First-principles data

formula; case; method; remark; result
a-HfO2 (6.7 OH/nm²); inhibitor layer of pinacolborane (bound by HBpin + H* → BC6H12O2* + H2), cell footprint 1.19 nm²; r2SCAN+rVV10; "this method missed its lab check on layers' densities and losses; one patch of a glass that a learned potential made; sensitive to the site"; "reaction energy per added molecule (from 0 to 0.8 per nm²) -1.88 eV; reaction energy per added molecule (from 0.8 to 1.7 per nm²) -1.58 eV; reaction energy per added molecule (from 1.7 to 2.5 per nm²) -1.50 eV"
bare α-Al2O3(0001); ordered monolayer of the alcohol C10H5F17O (R-OH → RO* + H*, R = 1H,1H,2H,2H-perfluorodecyl, H* on a surface anion); optB88-vdW on rev-vdW-DF2 geometries; "not checked against measurements; a small difference, which magnifies errors; at one density or more, a surface atom has sunk, which raises the work function, and another form may be as low"; reaction energy per added molecule (on going from 2.04 to 2.56 per nm², negative if favourable) -2.3 eV
bare Cu(111); inhibitor layer of methoxytrimethylsilane (bound by SiMe3(OMe) → SiC4H11O* + ½ H2), 1.48 nm² cell; r2SCAN+rVV10; "this method missed its lab check on layers' densities and losses; this layer may not form"; "reaction energy per added molecule (from 0 to 0.7 per nm²) -0.13 eV; reaction energy per added molecule (from 0.7 to 1.3 per nm²) -0.14 eV; reaction energy per added molecule (from 1.3 to 2 per nm²) -0.07 eV"
(0001)-oriented alpha-quartz SiO2 substrate with 9.7 geminal surface hydroxyls per nm²; ordered monolayer of the aminosilane C8H21NSi (O-H* + R-SiMe2(NMe2) → O-SiMe2R* + HNMe2, R = butyl); optB88-vdW on rev-vdW-DF2 geometries; "not checked against measurements; a small difference, which magnifies errors"; "reaction energy per added molecule (on going from 1.95 to 2.44 per nm², negative if favourable) -1.0 eV; reaction energy per added molecule (on going from 2.44 to 3.25 per nm², negative if favourable) 0.3 eV"
clean Ru(0001); inhibitor layer of butanal (bound by butanal → C4H7O* + ½ H2), cell footprint 1.57 nm²; rev-vdW-DF2//r2SCAN+rVV10; r2SCAN+rVV10 missed its lab check on layers' densities and losses; "reaction energy per added molecule (from 0 to 0.6 per nm²) -1.35 eV; reaction energy per added molecule (from 0.6 to 1.3 per nm²) -1.26 eV; reaction energy per added molecule (from 1.3 to 1.9 per nm²) -1.40 eV; reaction energy per added molecule (from 1.9 to 2.5 per nm²) -1.22 eV; reaction energy per added molecule (from 2.5 to 3.2 per nm²) -0.93 eV; reaction energy per added molecule (from 3.2 to 3.8 per nm²) -0.95 eV"
clean Mo(110); inhibitor layer of phenol (bound by phenol → C6H5O* + ½ H2), cell footprint 1.54 nm²; r2SCAN+rVV10; "this method missed its lab check on layers' densities and losses; its electronic state is in doubt"; reaction energy per added molecule (from 2.6 to 3.3 per nm²) -0.08 eV
clean W(110); ordered monolayer of the amine C6H7N (R-NH2 → RNH2*, R = phenyl); optB88-vdW on rev-vdW-DF2 geometries; "not checked against measurements; a small difference, which magnifies errors"; "reaction energy per added molecule (on going from 3.54 to 4.04 per nm², negative if favourable) -0.7 eV; reaction energy per added molecule (on going from 4.04 to 4.72 per nm², negative if favourable) -0.3 eV"